Relaxed structures from a DFT study of these cases:
- the reaction Zr(acnac)2* + F* + Hacnac(g) → Zr(acnac)3* + HF(g) (acnac = 4-iminopent-2-en-2-olate) at a top Zr atom (originally bonded to 6 F) on β-ZrF4(100)
- the reaction Zr(acnac)3* + F* → Zr vacancy + ZrF(acnac)3(g) (acnac = 4-iminopent-2-en-2-olate) at a top Zr atom (originally bonded to 6 F) on β-ZrF4(100)
- the reaction Zr* + 4 F* → Zr vacancy + ZrF4(g) at a top Zr atom (originally bonded to 6 F) on β-ZrF4(100)
- the reaction Zr* + 4 F* + 3 Hacnac(g) → Zr vacancy + ZrF(acnac)3(g) + 3 HF(g) (acnac = 4-iminopent-2-en-2-olate) at a top Zr atom (originally bonded to 6 F) on β-ZrF4(100)
- the etch reaction ZrF4(s) + 3 Hacnac(g) → ZrF(acnac)3(g) + 3 HF(g) (acnac = 4-iminopent-2-en-2-olate) of bulk ZrF4 (C2/c)
- a top Zr atom (originally bonded to 6 F) carrying 2 acnac (the surface has 2 F fewer; acnac = 4-iminopent-2-en-2-olate) on β-ZrF4(100)
- a top Zr atom (originally bonded to 6 F) carrying 3 acnac (the surface has 3 F fewer; acnac = 4-iminopent-2-en-2-olate) on β-ZrF4(100)

They can include metastable forms and reference structures, such as a clean host or a free molecule. Learned potentials proposed many of the starting structures, and made any amorphous part.

A slab (C15F125H24N3O3Zr32), relaxed in r2SCAN+rVV10 with the first 54 atoms held:
202
Lattice="12.5928 0 0 3.1541 12.1914 0 0 0 32.5" pbc="T T F"
F 8.293 0.229 6.013
F 3.203 1.425 6
F 3.574 6.325 6.014
F 11.076 7.521 6
F 10.513 4.226 6.604
F 6.764 6.041 6.618
F 5.794 10.322 6.604
F 14.638 12.137 6.617
F 1.495 4.386 6.896
F 9.369 10.482 6.896
F 5.878 0.895 7.079
F 13.751 6.991 7.079
F 4.005 3.724 7.285
F 11.879 9.819 7.285
Zr 4.113 1.719 7.613
Zr 2.83 5.574 7.57
Zr 11.987 7.815 7.613
Zr 10.704 11.67 7.57
F 10.845 2.102 8.087
F 6.126 8.197 8.088
F 8.74 5.354 8.188
F 4.021 11.45 8.188
F 11.486 5.972 8.32
F 6.767 12.068 8.32
F 4.787 5.819 8.4
F 12.66 11.915 8.4
Zr 11.532 0.152 8.48
Zr 10.416 4.125 8.471
Zr 6.812 6.248 8.48
Zr 5.697 10.221 8.471
F 7.436 0.999 9.049
F 2.662 2.151 9
F 2.717 7.094 9.049
F 10.536 8.247 9.001
F 0.376 1.393 9.327
F 5.309 2.244 9.284
F 8.855 3.015 9.265
F 12.305 3.808 9.312
F 6.688 4.335 9.289
F 8.249 7.488 9.327
F 13.182 8.34 9.285
F 4.135 9.111 9.265
F 7.586 9.904 9.312
F 14.561 10.431 9.289
F 2.225 4.56 9.396
F 10.1 10.656 9.396
F 10.72 0.757 10.428
Zr 7.088 2.545 10.386
Zr 1.327 2.974 10.4
F 10.132 5.055 10.414
F 6.001 6.853 10.428
Zr 2.369 8.641 10.386
Zr 9.201 9.069 10.4
F 5.413 11.15 10.414
F 1.831 1.192 11.448
F 3.146 3.327 11.416
F 14.117 7.053 11.45
F 9.725 7.297 11.441
F 6.179 0.965 11.453
F 8.634 1.631 11.488
F 8.03 4.046 11.47
F 3.925 7.743 11.5
F 10.942 9.47 11.535
F 13.476 9.615 11.514
F 3.301 10.15 11.469
F 8.694 10.769 11.524
F 12.274 2.451 11.554
F 5.634 3.453 11.582
F 13.408 4.606 11.59
F 7.57 8.56 11.558
Zr 9.393 5.398 12.324
F 7.513 6.199 12.349
Zr 4.664 11.473 12.349
F 12.205 0.093 12.386
Zr 10.613 1.469 12.367
F 10.29 3.489 12.371
Zr 5.872 7.558 12.381
F 5.578 9.58 12.366
F 11.397 5.679 12.73
F 5.115 5.677 12.784
F 6.686 11.768 12.8
F 12.963 11.795 12.78
F 2.725 5.232 13.023
F 12.5 7.888 13.043
Zr 4.254 3.811 13.137
Zr 13.402 6.001 13.189
Zr 12.21 9.91 13.171
F 10.58 11.274 13.237
Zr 8.695 12.08 13.156
F 4.575 1.782 13.278
F 2.503 2.896 13.832
F 1.511 0.62 13.944
F 6.904 1.335 13.899
F 8.412 10.084 13.928
F 9.309 1.828 13.977
F 8.652 4.354 14.034
F 9.419 6.756 13.953
F 4.581 7.901 14.023
F 7.09 7.96 14.039
F 14.115 9.678 14.008
F 3.96 10.409 14.042
F 11.835 1.92 14.072
F 6.191 3.709 14.091
F 10.657 8.908 14.132
F 13.093 4.218 14.222
F 2.129 7.252 14.164
Zr 1.005 2.249 15.147
Zr 7.789 2.771 15.075
F 4.025 4.52 15.1
F 12.457 6.445 15.061
Zr 8.861 8.403 15.085
F 5.039 0.068 15.17
Zr 3.099 8.888 15.231
F 12.155 10.724 15.179
F 2.956 1.531 15.872
F 8.176 0.915 16.116
F 7.967 6.808 16.144
F 6.069 2.254 16.221
F 9.545 3.059 16.19
F 9.769 10.062 16.151
F 3.486 7.056 16.35
F 10.361 7.617 16.339
F 13.859 8.318 16.264
F 7.472 9.249 16.311
F 0.565 0.834 16.368
F 1.889 3.713 16.397
F 4.871 9.223 16.39
F 15.252 10.317 16.424
F 12.092 3.026 16.531
F 7.436 4.289 16.469
Zr 4.552 1.135 17.027
Zr 3.314 5.098 17.041
Zr 12.301 7.253 16.993
Zr 11.217 11.24 16.988
F 11.241 5.434 17.173
F 5.332 5.504 17.166
F 13.958 5.961 17.237
F 6.495 11.581 17.226
F 11.921 9.309 17.397
F 4.097 3.149 17.49
F 9.407 12.167 17.461
F 12.994 11.939 17.729
Zr 10.693 3.588 17.858
Zr 7.308 5.842 17.926
Zr 6.234 9.653 17.946
F 6.137 7.619 18.226
H 12.073 0.322 18.391
H 1.682 0.775 18.449
F 9.045 4.626 18.378
H 2.815 8.454 18.403
H 1.393 2.501 18.697
F 8.54 7.057 18.75
F 9.703 2.085 18.766
F 4.427 1.037 18.928
F 3.282 5.257 18.928
F 12.296 7.215 18.901
F 7.847 9.867 18.935
F 11.14 11.15 18.992
C 1.486 1.535 19.203
N 11.821 0.631 19.331
F 11.85 3.85 19.342
H 13.126 9.594 19.29
O 5.031 10.045 19.435
F 6.634 4.92 19.464
C 2.665 8.369 19.482
H 14.435 7.672 19.646
N 13.736 10.231 19.803
C 12.803 1.258 19.931
H 2.329 1.616 19.884
H 3.569 7.962 19.925
Zr 9.681 0.156 19.959
H 7.848 2.338 20.01
C 14.898 9.716 20.036
N 7.84 1.379 20.346
H 5.7 2.89 20.413
C 4.569 10.498 20.598
C 3.252 10.413 20.884
H 6.177 11.862 20.912
C 6.766 1.131 21.069
C 12.713 1.742 21.261
C 5.759 2.223 21.273
H 4.772 1.813 21.479
C 5.6 11.123 21.473
O 11.898 11.258 21.49
O 10.495 1.077 21.588
H 0.978 2.258 21.667
H 2.867 10.958 21.737
C 9.704 12.09 21.716
H 10.408 9.034 21.848
H 6.308 10.352 21.791
C 10.679 11.127 21.889
C 11.577 1.656 22.017
H 6.063 2.822 22.137
H 8.736 11.919 22.165
H 5.151 11.585 22.35
C 10.377 9.84 22.588
H 9.395 9.846 23.057
H 11.147 9.629 23.331
C 11.483 2.223 23.395
H 10.698 2.983 23.416
H 12.422 2.668 23.719
H 11.184 1.439 24.094

A slab (C15F125H24N3O3Zr32), relaxed in r2SCAN+rVV10 with the first 54 atoms held:
202
Lattice="12.5928 0 0 3.1541 12.1914 0 0 0 32.5" pbc="T T F"
F 8.293 0.229 6.013
F 3.203 1.425 6
F 3.574 6.325 6.014
F 11.076 7.521 6
F 10.513 4.226 6.604
F 6.764 6.041 6.618
F 5.794 10.322 6.604
F 14.638 12.137 6.617
F 1.495 4.386 6.896
F 9.369 10.482 6.896
F 5.878 0.895 7.079
F 13.751 6.991 7.079
F 4.005 3.724 7.285
F 11.879 9.819 7.285
Zr 4.113 1.719 7.613
Zr 2.83 5.574 7.57
Zr 11.987 7.815 7.613
Zr 10.704 11.67 7.57
F 10.845 2.102 8.087
F 6.126 8.197 8.088
F 8.74 5.354 8.188
F 4.021 11.45 8.188
F 11.486 5.972 8.32
F 6.767 12.068 8.32
F 4.787 5.819 8.4
F 12.66 11.915 8.4
Zr 11.532 0.152 8.48
Zr 10.416 4.125 8.471
Zr 6.812 6.248 8.48
Zr 5.697 10.221 8.471
F 7.436 0.999 9.049
F 2.662 2.151 9
F 2.717 7.094 9.049
F 10.536 8.247 9.001
F 0.376 1.393 9.327
F 5.309 2.244 9.284
F 8.855 3.015 9.265
F 12.305 3.808 9.312
F 6.688 4.335 9.289
F 8.249 7.488 9.327
F 13.182 8.34 9.285
F 4.135 9.111 9.265
F 7.586 9.904 9.312
F 14.561 10.431 9.289
F 2.225 4.56 9.396
F 10.1 10.656 9.396
F 10.72 0.757 10.428
Zr 7.088 2.545 10.386
Zr 1.327 2.974 10.4
F 10.132 5.055 10.414
F 6.001 6.853 10.428
Zr 2.369 8.641 10.386
Zr 9.201 9.069 10.4
F 5.413 11.15 10.414
F 14.016 7.026 11.363
F 11.024 9.428 11.412
F 6.238 0.966 11.455
F 1.842 1.192 11.481
F 8.651 1.629 11.483
F 3.073 3.377 11.5
F 5.614 3.524 11.516
F 8.041 4.03 11.464
F 13.378 4.641 11.529
F 9.689 7.298 11.474
F 3.906 7.728 11.509
F 7.533 8.56 11.527
F 3.318 10.148 11.466
F 12.301 2.442 11.578
F 13.535 9.536 11.61
F 8.666 10.72 11.568
F 7.477 6.164 12.328
F 12.216 0.093 12.361
Zr 10.589 1.457 12.372
F 10.323 3.479 12.365
Zr 9.374 5.369 12.365
Zr 5.898 7.557 12.356
F 5.552 9.581 12.395
Zr 4.659 11.49 12.35
F 5.077 5.709 12.81
F 11.39 5.708 12.811
F 6.643 11.777 12.778
F 12.994 11.759 12.779
F 4.6 1.789 13.042
F 10.59 11.326 12.999
Zr 13.417 6.012 13.091
Zr 12.118 9.918 13.146
Zr 4.333 3.806 13.177
F 2.673 5.173 13.203
F 12.461 7.896 13.238
Zr 8.673 12.104 13.176
F 2.269 7.496 13.68
F 10.362 8.947 13.81
F 9.256 1.764 13.975
F 2.664 2.807 14.007
F 6.25 3.55 14.009
F 13.014 4.058 13.999
F 8.673 4.261 14.003
F 9.304 6.676 13.995
F 7.152 7.978 13.989
F 1.421 0.625 14.061
F 11.776 1.834 14.096
F 4.687 7.932 14.072
F 8.404 10.298 14.148
F 3.891 10.414 14.067
F 6.835 1.14 14.169
F 14.047 9.804 14.177
F 4.574 0.343 15.046
Zr 3.061 8.764 15.037
Zr 0.956 2.39 15.077
F 4.181 4.461 15.126
F 13.137 6.335 15.087
Zr 8.855 8.403 15.128
F 11.843 10.578 15.084
Zr 7.856 2.711 15.236
F 10.7 7.524 15.87
F 3.459 6.907 16.014
F 7.197 9.26 16.148
F 1.774 4.004 16.171
F 8.222 0.934 16.317
F 2.375 1.485 16.293
F 6.029 2.298 16.305
F 9.621 3.091 16.258
F 7.44 4.393 16.278
F 14.085 8.455 16.317
F 9.709 9.761 16.389
F 8.213 6.991 16.471
F 4.337 9.413 16.492
F 12.224 2.409 16.577
F 11.516 5.247 16.658
Zr 4.442 1.142 16.994
Zr 12.388 7.138 16.966
Zr 3.325 5.101 17.061
Zr 11.231 11.141 17.097
F 9.244 12.078 17.145
F 5.337 5.495 17.174
F 6.448 11.559 17.224
F 3.911 3.129 17.385
F 11.95 9.106 17.395
F 13.094 11.465 17.365
F 14.142 6.173 17.512
Zr 6.106 9.643 17.905
Zr 10.884 3.686 17.996
F 9.277 5.052 17.952
Zr 7.297 5.726 18.012
F 6.106 7.626 18.027
F 12.699 3.988 18.521
F 10.1 1.957 18.641
F 11.805 6.827 18.732
H 1.589 1.997 18.831
F 4.509 1.049 18.871
F 3.446 5.226 18.939
F 6.804 4.158 18.957
F 7.627 9.787 19.009
F 10.871 10.968 18.952
F 4.707 10.096 19.111
H 13.97 9.779 19.345
F 7.875 6.636 19.573
H 14.129 11.935 19.584
C 1.844 1.859 19.884
F 10.488 4.012 19.905
H 1.991 0.787 20.048
H 2.772 2.38 20.108
H 8.056 0.285 20.189
H 12.616 9.052 20.239
C 13.538 9.628 20.335
O 12.136 1.892 20.39
H 9.117 11.813 20.426
N 13.62 12.062 20.454
N 8.047 1.19 20.644
C 0.707 2.334 20.729
H 14.231 9.038 20.939
Zr 10.104 2.025 21.049
C 13.254 10.94 21.006
C 5.898 0.259 21.305
C 6.905 1.371 21.275
H 4.881 0.635 21.405
C 0.933 3.163 21.805
O 8.738 3.497 21.773
H 7.282 5.685 21.882
C 6.6 2.556 21.975
H 1.943 3.504 21.987
C 7.501 3.593 22.105
H 9.271 11.829 22.181
H 5.594 2.685 22.35
C 12.591 10.907 22.263
N 11.261 3.229 22.559
C 7.086 4.927 22.644
H 12.226 9.952 22.617
C 12.506 3.603 22.679
O 9.825 0.974 22.83
H 6.033 4.951 22.919
C 12.511 11.991 23.108
H 10.653 3.64 23.26
H 13.225 5.5 23.337
H 7.698 5.184 23.511
C 12.905 4.551 23.774
H 1.159 4.153 24.335
H 7.893 0.377 24.53
H 12.081 4.743 24.461
C 11.888 11.873 24.465
H 11.542 10.863 24.675
H 12.611 12.177 25.225

A slab (C15F125H24N3O3Zr32), relaxed in r2SCAN+rVV10 with the first 54 atoms held:
202
Lattice="12.5928 0 0 3.1541 12.1914 0 0 0 32.5" pbc="T T F"
F 8.293 0.229 6.013
F 3.203 1.425 6
F 3.574 6.325 6.014
F 11.076 7.521 6
F 10.513 4.226 6.604
F 6.764 6.041 6.618
F 5.794 10.322 6.604
F 14.638 12.137 6.618
F 1.495 4.386 6.896
F 9.369 10.482 6.896
F 5.878 0.895 7.079
F 13.751 6.991 7.079
F 4.005 3.724 7.285
F 11.879 9.819 7.285
Zr 4.113 1.719 7.613
Zr 2.83 5.574 7.57
Zr 11.987 7.815 7.613
Zr 10.704 11.67 7.57
F 10.845 2.102 8.087
F 6.126 8.197 8.088
F 8.74 5.354 8.188
F 4.021 11.45 8.188
F 11.486 5.972 8.32
F 6.767 12.068 8.32
F 4.787 5.819 8.4
F 12.66 11.915 8.4
Zr 11.532 0.152 8.48
Zr 10.416 4.125 8.471
Zr 6.812 6.248 8.48
Zr 5.697 10.221 8.471
F 7.436 0.999 9.049
F 2.662 2.151 9
F 2.717 7.094 9.049
F 10.536 8.247 9.001
F 0.376 1.393 9.327
F 5.309 2.244 9.284
F 8.855 3.015 9.265
F 12.305 3.808 9.312
F 6.688 4.335 9.289
F 8.249 7.488 9.327
F 13.182 8.34 9.285
F 4.135 9.111 9.265
F 7.586 9.904 9.312
F 14.561 10.431 9.289
F 2.225 4.56 9.396
F 10.1 10.656 9.396
F 10.72 0.757 10.428
Zr 7.088 2.545 10.386
Zr 1.327 2.974 10.4
F 10.132 5.055 10.414
F 6.001 6.853 10.428
Zr 2.369 8.641 10.386
Zr 9.201 9.069 10.4
F 5.413 11.15 10.414
F 6.173 0.963 11.447
F 3.146 3.325 11.416
F 14.123 7.05 11.442
F 9.726 7.303 11.448
F 1.832 1.189 11.451
F 8.633 1.63 11.485
F 8.031 4.049 11.456
F 3.927 7.745 11.504
F 10.94 9.476 11.537
F 13.478 9.617 11.514
F 3.304 10.15 11.467
F 8.698 10.769 11.527
F 12.277 2.45 11.557
F 5.636 3.451 11.589
F 13.405 4.606 11.586
F 7.567 8.565 11.558
Zr 9.391 5.396 12.321
F 7.515 6.205 12.336
F 12.207 0.092 12.388
Zr 10.613 1.467 12.368
F 10.289 3.486 12.369
Zr 5.872 7.557 12.383
F 5.579 9.58 12.377
Zr 4.666 11.472 12.352
F 11.393 5.675 12.726
F 5.119 5.679 12.787
F 6.69 11.761 12.814
F 12.964 11.788 12.781
F 2.727 5.234 13.018
F 12.49 7.888 13.011
Zr 4.257 3.812 13.141
Zr 13.4 6.001 13.178
Zr 12.203 9.907 13.168
F 10.583 11.276 13.247
Zr 8.701 12.087 13.158
F 4.566 1.777 13.282
F 2.499 2.899 13.827
F 6.904 1.356 13.875
F 8.43 10.076 13.927
F 1.515 0.612 13.951
F 9.313 1.818 13.97
F 8.618 4.356 13.996
F 9.415 6.749 13.971
F 4.582 7.904 14.032
F 7.097 7.937 14.046
F 14.092 9.673 14.016
F 3.937 10.403 14.039
F 11.846 1.914 14.076
F 6.172 3.706 14.11
F 13.101 4.224 14.225
F 2.129 7.259 14.151
F 10.667 8.9 14.158
F 12.458 6.467 15.024
Zr 1.013 2.25 15.144
Zr 7.803 2.78 15.084
F 4.019 4.535 15.102
Zr 8.861 8.4 15.09
F 5.08 0.061 15.187
Zr 3.074 8.88 15.227
F 12.134 10.723 15.196
F 2.997 1.541 15.848
F 8.138 0.898 16.075
F 9.592 3.144 16.095
F 6.079 2.246 16.239
F 7.977 6.849 16.222
F 7.428 9.287 16.245
F 9.758 10.052 16.19
F 13.834 8.292 16.275
F 0.627 0.827 16.391
F 1.906 3.698 16.401
F 3.488 7.06 16.356
F 10.352 7.619 16.378
F 4.832 9.247 16.398
F 15.203 10.315 16.408
F 12.118 3 16.527
F 7.425 4.295 16.454
Zr 4.563 1.137 17.028
Zr 3.324 5.098 17.046
F 11.294 5.352 17.048
Zr 12.286 7.185 16.989
Zr 11.22 11.239 16.996
F 5.339 5.502 17.199
F 13.97 5.938 17.217
F 6.494 11.599 17.221
F 11.917 9.322 17.434
F 4.103 3.15 17.495
F 9.419 12.144 17.519
F 12.98 12.034 17.614
Zr 10.7 3.495 17.882
Zr 6.228 9.65 17.909
Zr 7.316 5.812 17.965
H 12.04 0.944 18.083
F 6.123 7.63 18.214
F 9.111 4.729 18.27
F 9.215 2.195 18.433
H 2.96 8.666 18.385
H 1.66 2.396 18.478
H 1.662 0.653 18.683
F 7.887 9.876 18.827
F 4.413 1.054 18.937
N 11.689 1.401 18.931
F 3.268 5.261 18.935
F 8.433 7.04 18.936
F 12.307 7.17 18.894
H 13.343 10.018 18.94
C 1.518 1.596 19.212
H 10.031 8.922 19.173
O 11.271 11.297 19.172
F 11.619 4.267 19.361
F 6.664 4.778 19.445
C 2.705 8.661 19.446
O 5.129 10.141 19.446
N 13.9 10.63 19.534
H 14.404 8.044 19.565
Zr 9.738 0.531 19.775
C 12.73 1.703 19.757
C 14.997 10.064 19.895
H 2.272 1.718 19.982
H 3.524 8.209 19.997
C 10.306 9.338 20.142
C 10.41 10.815 20.1
N 7.748 1.45 20.391
H 7.708 2.466 20.397
H 11.283 8.921 20.405
C 4.658 10.736 20.54
C 3.328 10.769 20.763
H 6.398 11.925 20.792
C 6.715 0.882 20.924
H 9.561 9.014 20.863
C 9.746 11.646 20.939
C 12.561 2.215 21.031
O 10.217 2.311 20.951
H 5.663 2.726 21.221
C 5.698 11.354 21.406
H 4.672 1.27 21.453
C 11.31 2.639 21.506
C 5.659 1.703 21.596
H 0.852 2.515 21.575
H 9.023 11.201 21.608
H 15.516 11.385 21.556
F 12.965 12.025 21.574
H 6.273 10.561 21.894
H 10.95 4.569 22.245
H 5.255 11.99 22.171
H 5.868 1.723 22.671
C 11.216 3.589 22.652
H 12.156 3.681 23.192
H 10.415 3.282 23.323
